Calculated properties

amorphous GaZnO_x (Ga/Zn = 1/1), Ga atom (bonded to 4 O at 1.81 to 1.89 Å), quenched structure 8, no defects | HSE06 on r2SCAN geometries (remark: such values missed their lab check; a learned potential made the glass) | quadrupole interaction constant C_Q of the ⁷¹Ga nucleus: 15.7 MHz
Ta_i in amorphous TaN, initial guess: largest voids, structure relaxed, mean across sites | r²SCAN (remark: this method missed its lab check; a learned potential made the glass; other atoms move most in some hops; an estimate, as the glass settled further at some sites; single hops understate the barrier to diffusion) | solution energy at the easiest hop's saddle against bulk Ta: 2.33 eV
gas-phase TaF4(NH2) fragmenting into TaF3(NH2) and atomic fluorine | CCSD(T)//ωB97X-D3(BJ) (remark: not checked against measurements) | BDE(0 K): 6.29 eV
free-standing (100) slab of antipolar orthorhombic (Pbca) HfO2 with 6 cation layers, indexed with a = 10.0 Å, b = 5.2 Å, c = 5.0 Å, coverage of 2 NH3 per 26 Å² on each surface | r2SCAN+rVV10 (remark: not checked against measurements) | in-plane surface stress τ in the direction of the 5.04 Å cell vector (positive in tension): -1.85 N/m | surface stress f⊥ (perpendicular to the 5.04 Å cell edge, positive for tension): -0.83 N/m
single Zn adatom at a close-packed step on the Au(100) surface | transition-state theory on r2SCAN+rVV10 (remark: this method missed its lab check on barriers) | hop frequency per pathway on the terrace at 25 °C: 4.2 s⁻¹ | hop frequency per pathway on the terrace at 100 °C: 1100 s⁻¹ | hop frequency per pathway on the terrace at 250 °C: 680000 s⁻¹ | hop frequency per pathway on the terrace at 400 °C: 2.4e+07 s⁻¹
CdS in P63mc, no. 186, wurtzite, (0001)[2-1-10] shear, all other stress components relaxed | r²SCAN | relative volume change at 21% shear strain: -2.2 % | relative volume change at 24.5% shear strain: -3.1 % | relative volume change at 28% shear strain: -4.2 % | relative volume change at 29.8% shear strain: -4.8 % | relative volume change at 31.5% shear strain: -5.4 %
PtAl2 in Fm-3m, no. 225, fluorite-type, (001)[110] shear at a fixed equitriaxial tension of 2 GPa, other stresses relaxed, stresses and strains counted from the hydrostatic state | r²SCAN (remark: past the first instability in r2SCAN) | relative volume change at 14% shear strain: -0.3 % | relative volume change at 17.5% shear strain: -0.5 % | relative volume change at 21% shear strain: -0.9 % | relative volume change at 24.5% shear strain: -1.3 % | relative volume change at 28% shear strain: -1.7 % | relative volume change at 31.5% shear strain: -2.1 %
cleavage of the Si–As bond between SiH2(OH) and AsH2 by NH2O⁻ (aq), cluster model of arsenic-doped Si, 3 additional explicit water molecules, 1 M etchant, associative mechanism | ωB97M-V/C-PCM//B3LYP-D4 (remark: this method missed its lab check) | G(reactant complex) − G(separated reactants) at 25 °C: -30.4 kJ mol⁻¹ | first transition-state free energy referenced to the reactants at infinite separation (silicon–oxygen bond formation, 25 °C): 8.7 kJ mol⁻¹ | Gibbs free energy of the first intermediate (adduct) relative to the separated reactants at 25 °C: -14.1 kJ mol⁻¹ | Gibbs free energy of the second intermediate (bond cleaved, new group on the central atom) relative to the separated reactants at 25 °C: -51.1 kJ mol⁻¹ | ΔG(separated reactants → H-transfer TS3) at 25 °C: -35.0 kJ mol⁻¹ | G_rel of the product complex (25 °C, reference: infinitely separated reactants): -76.2 kJ mol⁻¹